First-principles data

## NbSn₃S₈ [P3̄m1, trigonal]
LDA results
remark: doubtful: it relaxed to a cell whose proportions differ from the given one's by over 8%
lowest Γ-point phonon frequency excluding acoustic modes (imaginary reported as negative): -59.20 cm^-1

## HfWTi₂C₄ [Pmmm, orthorhombic]
r2SCAN+SOC results
ΔEf: -0.8 eV per atom